First-principles data

r²SCAN run on intermetallic CaAgAl3 (Cmcm) finished: volume-normalized absorption cross section of a small nanosphere in water (400–700 nm) = 13 μm²/μm³, volume-normalized absorption cross section of a small nanosphere in water (700–1350 nm) = 6.5 μm²/μm³
r²SCAN run on IrIn5 (Pmma) finished: Ir 5d orbital occupancy per atom = 8.2, band center ε_5d − EF of occupied Ir states = -2.73 eV, In 5s orbital occupancy per atom = 1.1, band center ε_5s − EF of occupied In states = -5.34 eV, In 5p orbital occupancy per atom = 1.9, band center ε_5p − EF of occupied In states = -3.64 eV
r²SCAN run on intermetallic CrNi5 (P-62m) finished: average spin moment per Cr atom including induced moments = 5.52 μ_B
r²SCAN run on barium magnesium silicide (BaMg4Si2) (Cmmm) finished: interband contribution to ε2 at 0.5 eV = 15, interband contribution to ε2 at 0.75 eV = 21, interband contribution to ε2 at 1 eV = 17, interband contribution to ε2 at 1.25 eV = 17, interband contribution to ε2 at 1.5 eV = 21, interband contribution to ε2 at 2 eV = 29